Simulation summary

rev-vdW-DF2 run on the reaction SiHCl3* → SiHCl2* + Cl* on Si-terminated NbSi2(10-12) precovered with 3.9 N(CH3)2 per nm², 1.53 nm² cell (remark: the barrier may be too low, as DFT didn't follow the whole path) finished: Si-Cl bond length in the transition state (breaking bond) = 2.64 Å, rigid-slab imaginary frequency at the first-order saddle point, given as a positive number = 131 cm-1, net atomic Bader charges summed over the adsorbate in the transition state = -0.69 e, ZPVE correction to the forward barrier height = -0.06 eV